- ScVO3 (Pnma), (001) surface, ending in 2 O over O, from the bulk band edges: r²SCAN+U valence band maximum below the vacuum level 4.5 eV
- KCuZrSe₃(001) surface (Cmcm, no. 63), terminated by half a plane of KCuSe over Se, from the bulk band edges: r²SCAN valence band maximum below the vacuum level 4.5 eV
- C₁₄H₂₈CoN₂O₁₂(011) surface (P-1, no. 2), terminated by HO₂ over H, from the bulk band edges: HSE valence band maximum below the vacuum level 6.7 eV
- Cs₃Cr₂Cl₉(10-10) surface (P6₃/mmc, no. 194), terminated by half a plane of Cs over Cl, from the bulk band edges: HSE valence band maximum below the vacuum level 7.2 eV
- ordered Sc₀.₅Al₀.₅N(110) surface (Pmc2₁, no. 26), terminated by ScAlN₂ over ScAlN₂, from the bulk band edges: r²SCAN valence band maximum below the vacuum level 4.5 eV
- InGa2Cl7 (Pna21), (010) surface, ending in Cl over half a plane of Cl and Cl, from the bulk band edges: r²SCAN+rVV10 valence band maximum below the vacuum level 7.0 eV
- CaSn₄Te₅(110) surface (I4/mmm, no. 139), terminated by CaSn₄Te₅ over CaSn₄Te₅, from the bulk band edges: r²SCAN+rVV10 valence band maximum below the vacuum level 3.9 eV
- ordered SrSe₀.₅S₀.₅(100) surface (P4/mmm, no. 123), terminated by half a plane of SrS over SrSe, from the bulk band edges: r²SCAN+rVV10 valence band maximum below the vacuum level 4.7 eV
- BaSb₂Xe₅F₂₂(010) surface (Fmmm, no. 69), terminated by F over 4 F, from the bulk band edges: r²SCAN valence band maximum below the vacuum level 9.7 eV
- Mg₂B₂₄C(001) surface (P-4n2, no. 118), terminated by 2 B over 10 B, from the bulk band edges: HSE valence band maximum below the vacuum level 6.4 eV
- LiLa2ReO6 (P21/c), (001) surface, ending in La2O2 over 2 O, from the bulk band edges: r²SCAN valence band maximum below the vacuum level 2.4 eV
- MgFe2O4 (Imma), (110) surface, ending in half a plane of Fe over MgFeO4, from the bulk band edges: HSE valence band maximum below the vacuum level 6.2 eV
- ordered Cd₀.₅Zn₀.₅S(010) surface (Pmc2₁, no. 26), terminated by CdS over Zn, from the bulk band edges: HSE valence band maximum below the vacuum level 6.5 eV
- MgZn7Se8 (F-43m), (100) surface, ending in half a plane of Zn over 4 Se, from the bulk band edges: HSE valence band maximum below the vacuum level 6.1 eV
- Cs₃Sb₂(NO₃)₃F₆(100) surface (C2/c, no. 15), terminated by O over O and CsNF, from the bulk band edges: r²SCAN valence band maximum below the vacuum level 6.4 eV
- AgCuIn2S4 (I-4), (101) surface, ending in S over In, from the bulk band edges: r²SCAN valence band maximum below the vacuum level 5.5 eV